DFT results

We ran HSE on As on Si's site next to Be on Si's site in 4H-SiC in P63mc (4H polytype, charge 0, spin 1/2, on the hexagonal site of Si and the quasi-cubic site of Si, about C1 symmetry, nucleus: Be with 3 C at 1.81 to 1.84 Å, part of the defect, 2.26 Å from the atom with the most spin) and found that its ⁹Be Fermi contact parameter is 3.01 MHz, its ⁹Be anisotropic hyperfine parameter b (A∥ = a + 2b) is -1.56 MHz, its e²qQ/h (⁹Be) is 1.65 MHz, its quadrupole asymmetry parameter is 0.15, its spin density integrated over the atom's Voronoi cell is 0.059 electrons and its site-projected net spin of s character (PAW sphere) is -0.002 electrons.

When substitutional Be adjacent to substitutional Be in diamond (C) (charge +1, spin 1/2, about Cs symmetry, nucleus: Be with 3 C at 1.80 to 1.86 Å and 1 Be at 1.84 Å, part of the defect, 1.8 Å from the atom with the most spin) is calculated with PBEsol on HSE06 geometries, the ⁹Be Fermi contact parameter is 3.26 MHz, the ⁹Be anisotropic hyperfine parameter b (A∥ = a + 2b) is -1.71 MHz, the e²qQ/h (⁹Be) is 0.31 MHz and the spin density integrated over the atom's Voronoi cell is 0.063 electrons.

When S at the N position adjacent to Be at the Al position in AlN (charge +1, spin 1/2, about Cs symmetry, nucleus: Be with 2 N at 1.63 Å and 1 S at 2.04 Å, part of the defect, 2.5 Å from the atom with the most spin) is calculated with DD-PBE0 on HSE06 geometries, the ⁹Be Fermi contact parameter is 1.71 MHz, the ⁹Be anisotropic hyperfine parameter b (A∥ = a + 2b) is -0.66 MHz, the e²qQ/h (⁹Be) is -2.15 MHz and the spin density integrated over the atom's Voronoi cell is 0.011 electrons.